Simulation summary

With RPBE//r2SCAN+rVV10, we obtain for the etch step (*Ge)GeH(OH)2 + HCl(g) → *GeH + GeHCl(OH)2(g) (HCl breaking the last Ge-Ge back bond) on (111)-oriented germanium in which every top surface atom carries one H atom (1.25 nm² cell) (remark: r2SCAN+rVV10 missed its lab check on barriers) an activation barrier (from the adsorbed state) of 1.62 eV, a transition-state energy (relative to the separated reactants) of 1.54 eV and a reverse barrier (from the adsorbed products) of 1.83 eV.
Calculations on a pair made of an oxygen-for-fluorine substitution and a fluorine vacancy in CaF2 (calcium fluoride) (space group Fm-3m) (in its lowest form at each charge) with HSE06 hybrid DFT (remark: the supercell may bias an open shell's anisotropy; not checked against measurements) yield a change in formation energy at a hydrostatic volume change of -1.5% (charge -1, Fermi level at the valence band top) of 48 meV, a change in formation energy at a hydrostatic volume change of +1.5% (charge -1, Fermi level at the valence band top) of -51 meV, a change in formation energy at -2% biaxial strain in the (001) plane in the most favourable orientation (charge -1, Fermi level at the valence band top) of 14 meV, a change in formation energy at +2% biaxial strain in the (001) plane in the most favourable orientation (charge -1, Fermi level at the valence band top) of -236 meV, a change in formation energy at -1% strain under uniaxial stress along [110] in the most favourable orientation (charge -1, Fermi level at the valence band top) of 4 meV and a change in formation energy at +1% strain under uniaxial stress along [110] in the most favourable orientation (charge -1, Fermi level at the valence band top) of -31 meV.
Calculations on a pair made of a tantalum-for-hafnium substitution and the nitrogen interstitial in m-hafnium dioxide (charge 0, on the O site with 3 Hf at 2.04 to 2.14 Å, atom: N with 1 O at 1.49 Å, 1 Ta at 2.04 Å and 2 Hf at 2.16 to 2.22 Å, part of the defect) with r2SCAN meta-GGA yield a Bader charge of N (ground state) of -0.89 e.
Calculations on the band of the C-H stretch of CH3 bonded to N (the highest in wavenumber of 3 such; 3 modes per cell) at the reacting site after the step O-H* + Hf(NMe2)4 → O-Hf(NMe2)3* + HNMe2 on hydroxylated MgO(111), with 13.1 bridging OH per nm² (0.9 nm² cell) with r2SCAN+rVV10 (remark: such values missed their lab check in r2SCAN+rVV10; the product may have lower forms) yield a harmonic wavenumber of the band's lowest mode of 3067 cm-1 and a harmonic wavenumber of the band's highest mode of 3080 cm-1.
With r2SCAN meta-GGA, we obtain for a periodically ordered alloy containing 1 Ta_Ti per 8 Ti lattice sites in TiN (titanium mononitride) (space group Fm-3m) (neutral Ti7TaN8 cell of symmetry Fm-3m, in tension along [100], other stresses relaxed) a distance between the Ti-N neighbours that the load stretches most (at 12.5% tensile strain) of 2.457 Å, a distance between the Ti-N neighbours that the load stretches most (at 15% tensile strain) of 2.532 Å and a distance between the Ti-N neighbours that the load stretches most (at 17.5% tensile strain) of 2.617 Å.
With PBEsol on HSE06 geometries, we obtain for Zr on Ga's site in zinc-blende GaP (space group F-43m) (charge -1, spin 1, about Td symmetry, nucleus: P with 4 Ga at 2.35 to 2.37 Å, 4.53 Å from the atom with the most spin, mean of 12 alike) (remark: a mean over unlike nuclei or directions; the isotropic part lacks core polarization; in a test radical the isotropic part was over 25% off the all-electron value) an isotropic ³¹P hyperfine coupling a of -1.06 MHz and an axial ³¹P hyperfine coupling b (A∥ = a + 2b) of 0.59 MHz.
With RPBE//rev-vdW-DF2, we obtain for the reaction SiH3CH3* → CH3* + SiH3* on Si-terminated CoSi2(111) precovered with 4.0 (Cp) per nm² (1.49 nm² cell) (remark: the layer has a lower arrangement that the search missed; the barrier may be too high, as the path starts above the reactants' lowest state; a structure isn't fully relaxed; the barrier may be too low, as DFT didn't follow the whole path) an energy of the transition state relative to the gas-phase reactant of 3.29 eV.
Calculations on a palladium-for-titanium substitution in rhombohedral barium titanium oxide (space group R3m) with r2SCAN meta-GGA (remark: the spin is unsure; a lower state may be missing) yield a unpaired electrons (charge -3) of 1, a unpaired electrons (charge -4) of 0.0 and a local moment on the Pd atom (charge -3, in its PAW sphere) of 0.85 μB.
With r2SCAN meta-GGA, we obtain for vacancy-mediated migration of magnesium in TiSi2 (titanium disilicide) (space group Cmcm) (on Si's site, paired with a vacancy of Si, axes a < c < b) a Bader charge of Mg (at the transition state) of 1.54 e, a magnetic moment of Mg (at the transition state) of 0 μB, a relaxation volume (at the transition state) of 1.1 Å³, a shortest Mg-Si distance (at the transition state) of 2.55 Å and a shortest Mg-Ti distance (at the transition state) of 2.72 Å.
With ωB97M-V/SMD//B3LYP-D4 with no outer waters, we obtain for the aqueous [Ta(C6H6NO6)(OH)2(H2O)] complex (pentagonal bipyramidal, singlet, ligand bound by 1 amine N and 3 carboxyl O; ligand, in any protonation state: nitrilotriacetate) a lowest Wiberg bond order from Ta to the ligand's carboxyl O of 0.51, a highest Wiberg bond order from Ta to the ligand's carboxyl O of 0.60, a Wiberg bond order from Ta to the ligand's amine N of 0.37, a lowest Wiberg bond order from Ta to hydroxide of 0.89, a highest Wiberg bond order from Ta to hydroxide of 1.04 and a Wiberg bond order from Ta to water of 0.39.
With r2SCAN with a full core hole, we obtain for an O atom (neighbours Zn at 1.87 Å (which has 3 O), Zn at 1.89 Å (4 O), Zn at 1.89 Å (4 O), Zn at 2.20 Å (5 O); 3.66 Å from the defect) at an O vacancy (charge +2; the missing O was bonded to 4 Zn; nearest metals Zn at 2.3 Å, Zn at 2.4 Å, Zn at 2.6 Å, Zn at 3.3 Å and Zn at 3.4 Å) in amorphous gallium-zinc oxide (1:5 Ga:Zn) (remark: such values missed their lab check; a learned potential made the glass) a shift of the onset of the O K-edge absorption (relative to the same atom without the defect) of -0.33 eV and a shift of the centroid of the O K-edge absorption (relative to the same atom without the defect) of -0.12 eV.
Calculations on the band of the bend of OH bonded to Si (the higher in wavenumber of 2 such; one mode per cell) at the reacting site before the step Hf-O-H* + SiMe3(NMe2) → Hf-O-SiMe3* + HNMe2 (earlier: HfCl4 binds at O-H and loses Cl as HCl, then H2O replaces the grafted group's Cl with OH, releasing HCl (three times)) on alpha-cristobalite SiO2 (101) surface carrying 4.9 × 10¹⁴ single silanols/cm² (1.6 nm² cell) with DFT (PBEsol) (remark: such values missed their lab check in r2SCAN+rVV10) yield a harmonic wavenumber of 1107 cm-1.